amorphous InGaZnO4 quenched at 3 K/ps, Zn atom (bonded to 4 O; 3.80 Å from the defect) at an O vacancy holding one H (charge +1; as H on metal; the missing O was bonded to 2 In and 1 Zn; nearest metals Zn at 1.8 Å, In at 2.1 Å, In at 2.1 Å, Ga at 3.3 Å and Zn at 3.5 Å)
functional: HSE06 on r2SCAN geometries
remark: such values missed their lab check; a learned potential made the glass
nuclear quadrupole coupling constant C_Q of ⁶⁷Zn: -21.8 MHz